First-principles data

According to PBE, ordered Rb0.5Na0.5HO (Pm) (uniaxial strain ε = -3% along [001]) has a total energy per atom referenced to zero strain of 1.277 meV/atom and a uniaxial stress (+ tensile, − compressive) of -0.723 GPa. At the GFN1-xTB (tight binding) level, Ni4GeSi3 (Pm) (+1.6% biaxial strain in the (001) plane, other dimensions held) (remark: doubtful: it relaxed to a cell whose proportions differ from the given one's by over 8%) shows a total energy per atom referenced to zero strain of 4.833 meV/atom and a mean biaxial stress (tension positive) of 3.197 GPa. At the PBEsol level, In5Ga2PAs6 (R3m) (biaxial ε∥ = +0.75%, (0001) plane) shows a total energy per atom referenced to zero strain of 1.057 meV/atom and a mean biaxial stress (tension positive) of 0.903 GPa. At the PET-OMAD-S (machine-learned potential) level, β-Ge3N4 (P63/m) (+0.5% biaxial strain in the (0001) plane) shows a total energy per atom referenced to zero strain of 0.773 meV/atom and a mean biaxial stress (tension positive) of 1.988 GPa. At the PBE level, SnSiSe4 (C2) (-4.5% biaxial strain in the (010) plane) shows a total energy per atom referenced to zero strain of 10.16 meV/atom and a mean biaxial stress (tension positive) of -1.111 GPa. At the SevenNet-l3i5 (machine-learned potential) level, wurtzite AlN (P63mc) (-1.5% uniaxial strain along [11-20]) shows a total energy per atom referenced to zero strain of 2.311 meV/atom and a uniaxial stress (+ tensile, − compressive) of -4.692 GPa. At the PBE level, rutile-type zirconium(IV) oxide (biaxial ε∥ = +2.4%, (100) plane) shows a total energy per atom referenced to zero strain of 12.69 meV/atom and a mean biaxial stress (tension positive) of 6.547 GPa. At the MACE-MPA-0 (machine-learned potential) level, chalcopyrite CGSe (+1% strain along [110], no Poisson relaxation) shows a total energy per atom referenced to zero strain of 0.702 meV/atom and a uniaxial stress (+ tensile, − compressive) of 0.982 GPa. At the PBE level, ordered W0.5Mo0.5Ge0.5Si1.5 (Amm2) (uniaxial strain ε = -1.5% along [001]) shows a total energy per atom referenced to zero strain of 4.411 meV/atom and a uniaxial stress (+ tensile, − compressive) of -6.905 GPa. According to vdW-DF-cx, rhombohedral barium metatitanate (R3m) (uniaxial strain ε = -1% along [0001]) has a total energy per atom referenced to zero strain of 1.000 meV/atom and a uniaxial stress (+ tensile, − compressive) of -2.575 GPa. According to PET-OMat-S (machine-learned potential), w-boron nitride (P63mc) (biaxial ε∥ = +1%, (10-10) plane) has a total energy per atom referenced to zero strain of 3.539 meV/atom and a mean biaxial stress (tension positive) of 9.295 GPa. At the PET-OMat-S (machine-learned potential) level, Pt3Ni3GeSi2 (I-4m2) (biaxial ε∥ = -0.75%, (001) plane) shows a total energy per atom referenced to zero strain of 0.936 meV/atom and a mean biaxial stress (tension positive) of -1.390 GPa. According to LDA (VWN), MnCo (P4/mmm) (biaxial ε∥ = -2%, (110) plane) (remark: doubtful: it includes the strain energy of another functional's geometry) has a total energy per atom referenced to zero strain of 1.688 meV/atom. According to CHGNet 0.3.0 (machine-learned potential), TiMoCN (P3m1) (uniaxial strain ε = -0.5% along [1-100]) has a total energy per atom referenced to zero strain of 0.158 meV/atom and a uniaxial stress (+ tensile, − compressive) of -0.974 GPa. At the PBEsol level, Fe6SnGe2Si3 (P3m1) (uniaxial strain ε = +3.6% along [0001]) (remark: doubtful) shows a total energy per atom referenced to zero strain of 10.49 meV/atom. At the rigid-ion Morse (force field) level, Ba2TiSnO6 (Fm-3m) (+1.5% biaxial strain in the (110) plane) shows a total energy per atom referenced to zero strain of 5.932 meV/atom and a mean biaxial stress (tension positive) of 4.619 GPa. According to GFN1-xTB (tight binding), CoNi4Si10 (Immm) (+2.4% biaxial strain in the (001) plane, other dimensions held) has a total energy per atom referenced to zero strain of 11.72 meV/atom and a mean biaxial stress (tension positive) of 4.778 GPa. According to MACE-MPA-0 (machine-learned potential), RhNiAl2 (P4/mmm) (uniaxial strain ε = +1.2% along [001]) has a total energy per atom referenced to zero strain of 0.922 meV/atom and a uniaxial stress (+ tensile, − compressive) of 1.884 GPa. At the r2SCAN+D3(BJ)-ATM level, AlGaV2Se8 (C2) (+1.5% biaxial strain in the (001) plane, other dimensions held) (remark: doubtful: it includes the strain energy of another functional's geometry) shows a total energy per atom referenced to zero strain of -2.066 meV/atom. According to MACE-MPA-0+D3(BJ) (machine-learned potential), ordered WS0.75Se1.25 (Pm) (+2.4% [010]/[001] shear strain) has a total energy per atom referenced to zero strain of 0.598 meV/atom and a shear stress of 0.371 GPa. According to PET-MAD-S 1.6+D3(BJ) (machine-learned potential), LiCuBr2 (P-4m2) ((001) plane strained biaxially by +1.5%, remaining dimensions unchanged) has a total energy per atom referenced to zero strain of 1.510 meV/atom and a mean biaxial stress (tension positive) of 0.696 GPa. At the PET-OMat-S (machine-learned potential) level, a two-dimensional structure of ScVTe10 (biaxially strained in plane by -0.8%) shows a total energy per atom referenced to zero strain of 1.034 meV/atom and an average in-plane stress σ2D (+ tensile, − compressive) of -0.473 N/m. According to SCAN, trigonal dilithium hexafluorozirconate (biaxial ε∥ = +0.5%, (0001) plane) has a total energy per atom referenced to zero strain of -0.101 meV/atom and a mean biaxial stress (tension positive) of 0.484 GPa. At the LDA level, ordered Cd0.5Zn0.5O (Pmc21) (uniaxial strain ε = +1% along [001]) shows a total energy per atom referenced to zero strain of 0.374 meV/atom and a uniaxial stress (+ tensile, − compressive) of 0.913 GPa. According to GFN1-xTB (tight binding), ordered Ga0.5Al0.5Sb0.25P0.25As0.5 (Aem2) (biaxial ε∥ = -4.5%, (010) plane) has a total energy per atom referenced to zero strain of 34.38 meV/atom and a mean biaxial stress (tension positive) of -5.206 GPa. According to PBE, WO3 (tungstia) (P-421m) ((001) plane strained biaxially by +2.4%, remaining dimensions unchanged) has a total energy per atom referenced to zero strain of 14.53 meV/atom and a mean biaxial stress (tension positive) of 6.375 GPa. According to PET-OMat-S (machine-learned potential), MgZn2Te3 (P3m1) (biaxial ε∥ = +1.6%, (11-20) plane) has a total energy per atom referenced to zero strain of 3.582 meV/atom and a mean biaxial stress (tension positive) of 1.133 GPa. According to r2SCAN, α-copper indium selenide (uniaxial strain ε = -3% along [001]) has a total energy per atom referenced to zero strain of 2.616 meV/atom and a uniaxial stress (+ tensile, − compressive) of -1.092 GPa. At the rigid-ion Morse (force field) level, CrFeO3 (R32) ((11-20) plane strained biaxially by +2.25%, remaining dimensions unchanged) shows a total energy per atom referenced to zero strain of 15.31 meV/atom and a mean biaxial stress (tension positive) of 10.75 GPa. At the SevenNet-0 (machine-learned potential) level, Cd2ZnSeTe2 (Imm2) (biaxial ε∥ = +1%, (100) plane) shows a total energy per atom referenced to zero strain of 1.179 meV/atom and a mean biaxial stress (tension positive) of 0.585 GPa. At the PBEsol level, ordered In0.5Ga0.5P0.5As0.5 (R3m) (biaxial ε∥ = +3.6%, (0001) plane) shows a total energy per atom referenced to zero strain of 24.12 meV/atom and a mean biaxial stress (tension positive) of 4.348 GPa. According to SevenNet-0 (machine-learned potential), monoclinic cobalt diantimonide (uniaxial strain ε = -2.4% along [100]) has a total energy per atom referenced to zero strain of 2.745 meV/atom and a uniaxial stress (+ tensile, − compressive) of -1.779 GPa.